Zn8Si18O41(BO3)2 (C2) by HSE => computed minimum direct energy gap 5.86 eV
Ca4Tm9O8H4F15 (P63mc) by r²SCAN (remark: 4f levels left out) => computed band gap 1.93 eV
BaCaNb2O6 (R32) by r2SCAN, from the Fermi surface => average plasma frequency 4.54 eV
Ni2Be5 (P6/mmm) by r²SCAN => formation energy from the elements -0.19 eV/atom
Ru2ZrSi (Fm-3m), temperature: 900, bands: hse06, carriers: holes, doping: 19 by r2SCAN's bands fitted to HSE06's (with spin-orbit coupling) => bandgap of the input band structure (HSE06 with SOC) 0.89 eV
zinc-blende GaN, temperature: 300 by HSE => largest principal value of the lattice thermal conductivity tensor at 300 K (HSE06, phonon BTE) 226.37 W m-1 K-1, average lattice thermal conductivity without isotope scattering at 300 K from the Boltzmann transport equation using HSE06 326.15 W m-1 K-1, fraction of the scattering of heat-carrying phonons arising from four-phonon (4ph) processes in an HSE06 Boltzmann transport calculation at 300 K 5.6 %, MFP below which phonons contribute 50% of κ_lat at 300 K (HSE06, BTE) 285.6 nm, a-axis lattice thermal conductivity at 300 K (BTE, HSE06) 226.37 W m-1 K-1, lattice thermal conductivity along the b axis at 300 K from the Boltzmann transport equation with HSE06 226.37 W m-1 K-1; vs expt.: GaN (P63mc): thermal conductivity = 2 W/(cm K), or 200 W/(m K) (single crystal, 1e+18 carriers per cm³, in the basal plane, 298 K, n-type, laser flash)
HgSbO3 (P41212) by r²SCAN => volumetric mass density 8.67 g/cm³, energy relative to competing phases 8 meV atom⁻¹, cohesive energy 3.48 eV/atom
CaPtSi (P213) by r²SCAN => net magnetic moment μ 0.00 μB per atom
As2Se3 (C2/m), (40-1) slab by r2SCAN+rVV10 => surface energy 0.28 J m⁻²
ZnHf2S4 (P-4m2) by r²SCAN => formation energy from the elements -1.50 eV/atom
low cristobalite (SiO2) by HSE => net magnetic moment μ 0.00 μB per atom
PtVO4 (I41md) by r2SCAN+U => K_0 262 GPa
LiNbO2 (R3m) by r²SCAN => volumetric mass density 5.69 g/cm³, energy relative to competing phases 26 meV atom⁻¹, cohesive energy 6.00 eV/atom
NaUF4 (P3) by r2SCAN+U => volumetric mass density 6.76 g/cm³, energy relative to competing phases 4 meV atom⁻¹
PdS2 (R-3m) by HSE06+D3 => formation energy from the elements -0.16 eV/atom; vs expt.: PdS2 (Pbca): formation enthalpy = -19.4 kcal/mol (298 K)
Cd2InTaN4 (I-4) by HSE => computed band gap 1.96 eV